Simulation summary

| formula | symmetry | system | functional | remark | result |
|---|---|---|---|---|---|
| Ge1 Mg1 S3 | Pnma, #62 | - | LDA | - | calculated band gap 0.30 eV |
| Cu1 N2 Ni7 | P4/mmm, #123 | - | r²SCAN | doubtful | formation energy 0.01 eV/atom |
| Au2CdGeTe4 | Amm2 | - | CHGNet 0.3.0 (machine-learned potential) | doubtful: it relaxed to a cell whose proportions differ from the given one's by over 8% | volume 33.2 Å³/atom |
| PbH3BrClF | Pnma | at 1 GPa | DD-RSH-CAM | - | calculated smallest direct gap 5.710 eV |